Calculated properties

3C-SiC (F-43m), Cd on Si's site; DFT (r2SCAN); nearest-neighbor Cd-C distance (charge state 0) 2.13 Å; off-centre displacement of the Cd atom at charge 0 0.03 Å; nearest-neighbor Cd-C distance (charge state -1) 2.14 Å; off-centre displacement of the Cd atom at charge -1 0.02 Å; nearest-neighbor Cd-C distance (charge state -2) 2.16 Å; off-centre displacement of the Cd atom at charge -2 0.00 Å